When the reaction Si-N + NH3 → Si-NH2 + H-N of one molecule with one Si-N bond in amorphous SiOCN with 11% H (modelled as Si40O40N18C10H14) (at one 1.77 Å bond picked as typical, with the attacked Si bonded to 1 O, 2 N and 1 C, and the leaving N to 3 Si at angles of 107° and 122° to the bond) is calculated with PBE0-D3(BJ) on r2SCAN+rVV10 geometries (remark: the glass is a bond-switching model), the computed gap of the cell at Γ (before the molecule comes) is 6.46 eV, the computed gap of the cell at Γ (with the molecule beside it, before it reacts) is 6.37 eV and the computed gap of the cell at Γ (in the product) is 5.84 eV.
When the reaction Al-N + HCl → Al-Cl + H-N of one molecule with one Al-N bond in AlN (amorphous) (at one representative 1.92 Å Al–N bond, attacked Al coordinated by 4 N, leaving N by 4 Al at 102°, 106° and 124° to that bond) is calculated with r2SCAN+rVV10 (remark: a learned potential made the glass), the computed gap of the cell at Γ (before the molecule comes) is 2.92 eV.
We ran PBE0-D3(BJ) on r2SCAN+rVV10 geometries on the reaction Si-O + HF → Si-F + H-O of one molecule with one Si-O bond in Hf2Si2O5N2 (amorphous) (at one 1.6 Å bond picked for a low transition state, with the attacked Si bonded to 3 O and 1 N, and the leaving O to 1 Si and 1 Hf at an angle of 137° to the bond) (remark: a learned potential made the glass; the attacked bond doesn't fully break) and found that its computed gap of the cell at Γ (in the product) is 5.00 eV.
We ran r2SCAN+rVV10 on the reaction Al-O + NH3 → Al-NH2 + H-O of one molecule with one Al-O bond in Zr2Al2O7 (amorphous) (at one 1.83 Å bond of the attacked AlO5 unit, selected for low transition-state energy, the leaving O bound to 2 Al and 1 Zr at 111° and 127° from the bond) (remark: a learned potential made the glass; the attacked bond doesn't fully break) and found that its computed gap of the cell at Γ (at the transition state) is 3.84 eV and its computed gap of the cell at Γ (in the product) is 3.83 eV.
When the reaction Si-CH3 + H2 → Si-H + CH4 of one molecule with one Si-CH3 bond in organosilicate glass (SiCOH) with two methyl groups to three Si (modelled as Si27C18O45H54) (at one 1.84 Å bond picked for a low product, with the attacked Si bonded to 3 O and 1 C, and the leaving C to 3 H and 1 Si at angles of 107°, 112° and 113° to the bond) is calculated with PBE0-D3(BJ) on r2SCAN+rVV10 geometries (remark: the glass is a bond-switching model), the computed gap of the cell at Γ (before the molecule comes) is 7.91 eV, the computed gap of the cell at Γ (with the molecule beside it, before it reacts) is 7.96 eV, the computed gap of the cell at Γ (at the transition state) is 6.33 eV and the computed gap of the cell at Γ (in the product) is 7.95 eV.
When the reaction Al-O + H2 → Al-H + H-O of one molecule with one Al-O bond in Al2O3 (amorphous) (one bond selected for low E_TS, r = 1.72 Å, CN(attacked Al) = 4 O, CN(leaving O) = 3 Al, θ(Al–O–Al) = 127° and 148° relative to the bond) is calculated with PBE0-D3(BJ) on r2SCAN+rVV10 geometries (remark: a learned potential made the glass; the attacked bond doesn't fully break), the computed gap of the cell at Γ (in the product) is 6.01 eV.
We ran PBE0-D3(BJ) on r2SCAN+rVV10 geometries on the reaction Y-O + HF → Y-F + H-O of one molecule with one Y-O bond in Y2O3 (amorphous) (one bond selected for low E_TS, r = 2.32 Å, CN(attacked Y) = 6 O, CN(leaving O) = 3 Y, θ(Y–O–Y) = 96° and 131° relative to the bond) (remark: a learned potential made the glass) and found that its computed gap of the cell at Γ (before the molecule comes) is 5.98 eV.
When the reaction Si-O + H2O → Si-OH + H-O of one molecule with one Si-O bond in Y2Si2O7 (amorphous) (for one 1.57 Å Si–O bond chosen for a low-energy transition state, attacked Si bonded to 4 O, leaving O bonded to 1 Si and 1 Y with a bond angle of 139°) is calculated with PBE0-D3(BJ) on r2SCAN+rVV10 geometries (remark: a learned potential made the glass), the computed gap of the cell at Γ (before the molecule comes) is 6.71 eV and the computed gap of the cell at Γ (with the molecule beside it, before it reacts) is 6.73 eV.
We ran PBE0-D3(BJ) on r2SCAN+rVV10 geometries on the reaction Ta-O + NH3 → Ta-NH2 + H-O of one molecule with one Ta-O bond in Ta2O5 (amorphous) (attack at the Ta of one TaO6 unit, 2.13 Å bond taken as typical, leaving O shared by 3 Ta at 98° and 147° to this bond) (remark: a learned potential made the glass) and found that its computed gap of the cell at Γ (before the molecule comes) is 5.52 eV and its computed gap of the cell at Γ (with the molecule beside it, before it reacts) is 5.45 eV.
We ran r2SCAN+rVV10 on the reaction Si-O + NH3 → Si-NH2 + H-O of one molecule with one Si-O bond in amorphous Al2SiO5 (at one 1.6 Å bond picked for a low product, with the attacked Si bonded to 4 O, and the leaving O to 1 Si and 1 Al at an angle of 156° to the bond) (remark: a learned potential made the glass) and found that its computed gap of the cell at Γ (before the molecule comes) is 4.51 eV, its computed gap of the cell at Γ (with the molecule beside it, before it reacts) is 4.68 eV and its computed gap of the cell at Γ (in the product) is 4.29 eV.
We ran r2SCAN+rVV10 on the reaction Si-N + HF → Si-F + H-N of one molecule with one Si-N bond in hydrogenated a-SiCN containing 21 atom % H (Si46N32C26H28 supercell) (one representative 1.79 Å bond, attacked Si coordinated by 3 N and 1 C, leaving N by 3 Si at 116° and 120° to that bond) (remark: the glass is a bond-switching model; this glass's gap and easiest reactions may be those of defects; the attacked bond doesn't fully break; a higher saddle may lie on the way) and found that its computed gap of the cell at Γ (at the transition state) is 3.17 eV.
We ran PBE0-D3(BJ) on r2SCAN+rVV10 geometries on the reaction Si-O + H2O → Si-OH + H-O of one molecule with one Si-O bond in densified amorphous SiO2 (at one 1.61 Å bond picked as typical, with the attacked Si bonded to 4 O, and the leaving O to 2 Si at an angle of 143° to the bond) (remark: the glass is a bond-switching model) and found that its computed gap of the cell at Γ (before the molecule comes) is 8.19 eV, its computed gap of the cell at Γ (with the molecule beside it, before it reacts) is 7.86 eV, its computed gap of the cell at Γ (at the transition state) is 7.92 eV and its computed gap of the cell at Γ (in the product) is 8.13 eV.